* alpha-Al2O3 in R-3c, F on O's site next to Ga on Al's site, charge 0, spin 1/2, about C1 symmetry, nucleus: O with 3 Al at 1.82 to 1.92 Å and 1 Ga at 1.94 Å, 1.94 Å from the atom with the most spin: DD-PBE0 on HSE06 geometries (remark: this charge is never the stable one) isotropic hyperfine parameter a for ¹⁷O -121 MHz, A_dip(¹⁷O) (A∥ = A_iso + 2A_dip) -14.7 MHz, eQV_zz/h at the ¹⁷O nucleus 2.06 MHz, N↑ − N↓ in the atom's Voronoi cell 0.093 electrons
* gas-phase protolysis SiH(N(CH3)2)(OCH3)2 + CH3OH → Si(N(CH3)2)(OCH3)3 + H2: ωB97X-D3(BJ) ΔSr(T = 298 K, P = 1 bar) -50.4 J/(mol K), change in zero-point energy on reaction -17.6 kJ/mol
* otherwise clean GaN(10-10) surface, reaction GeH4(g) + NH2* → NH(GeH3)* + H2(g) (exchange with a surface group; the two bonds swap partners) at a surface Ga atom, H bonded to a neighbouring N, A = 1.32 nm² per cell: transition-state theory on ωB97M-V//r2SCAN+rVV10 (remark: not checked against measurements) base-10 logarithm of the per-site rate (s⁻¹, per free site) of barrier crossing from the gas at 1 Torr and 700 °C 1.5, base-10 logarithm of the per-site rate (s⁻¹, per free site) of barrier crossing from the gas at 1 Torr and 900 °C 1.6, base-10 logarithm of the per-site rate (s⁻¹, per free site) of barrier crossing from the gas at 1 Torr and 1100 °C 1.8, log10(k/s⁻¹) from an intermediate at 700 °C 7.5, log10(k/s⁻¹) from an intermediate at 900 °C 8.4, log10(k/s⁻¹) from an intermediate at 1100 °C 9.1
* 2H-MoTe2 (P63/mmc) with 6.25% of the Te atoms replaced by I (1.6×10²¹ cm⁻³), bulk, neutral dopants in a periodic supercell, pristine r2SCAN+rVV10 lattice constants, 3m site symmetry, SOC neglected: TASK on r2SCAN+rVV10 geometries (remark: not checked against measurements; another form is close in energy, and other methods may prefer it; its carriers are neither clearly free nor bound) EV(doped) − EV(undoped) with the host cores aligned -0.066 eV, unfolded spectral weight of the valence band maximum 93 %, I character of the VBM 0.4 %
* O_i point defect near the interface of a-HfO2 on a-SiO2, amorphous HfO2 layer, 6.0 Å away from interface 1, bonded to 2 oxygen when the charge is +2 and to 3 hafnium when it is -2: hybrid DFT (HSE06) (remark: one site in one model; this method missed its lab check) Et − Ev (+2/+1), a-HfO2 1.35 eV, EC − Et (+2/+1, a-HfO2) 4.20 eV, Et − Ev (+2/+1), a-SiO2 2.08 eV, EC − Et (+2/+1, a-SiO2) 5.39 eV, Et − Ev (+1/0), a-HfO2 1.42 eV, EC − Et (+1/0, a-HfO2) 4.14 eV
* single Al adatom supported on a WS2 monolayer sheet: transition-state theory on r2SCAN+rVV10 (remark: this method missed its lab check on barriers; only a scale, as the barrier is under 3 kT) single-path hopping rate in the most favorable direction at 400 °C 2.2e+11 s⁻¹
* indium gallium oxide (amorphous, 2 In per 1 Ga), O atom (neighbours In at 2.14 Å (which has 5 O), In at 2.20 Å (5 O), In at 2.25 Å (4 O), In at 2.40 Å (6 O); 2.35 Å from the defect) at an O vacancy holding one H (charge -1; as H on metal; the missing O was bonded to 2 In and 1 Ga; nearest metals Ga at 1.5 Å, In at 2.0 Å, In at 2.6 Å, In at 3.2 Å and Ga at 3.2 Å): DFT (r2SCAN) (remark: not checked against measurements; a learned potential made the glass; it may ionize in a larger cell; metals trap two of the electrons, and in HSE06 such forms are almost never as stable as charge +1; without the cell's charged background, about 0.2 eV higher per unit of positive charge; with the core hole its sign may differ) initial-state O 1s core-level binding energy shift relative to the O average in the defect-free film 0.57 eV, initial-state ΔBE(O 1s) vs. the same atom without the defect 0.36 eV
* fluorinated bixbyite Y2O3(111) at a bridging F coverage of 3.1 nm⁻², O atom (in C5HF6O2; bonded to C, and to Y of the surface; one of 2 alike) of reacted hexafluoroacetylacetone (enol) (split into C5HF6O2 (on Y) and H (on O)), at a coverage of 0.52/nm²: r2SCAN ΔSCF on r2SCAN+rVV10 geometries (remark: its lab check passed, but had no case like this; other products may be lower) O 1s CLS in the initial-state approximation, relative to the substrate peak 2.30 eV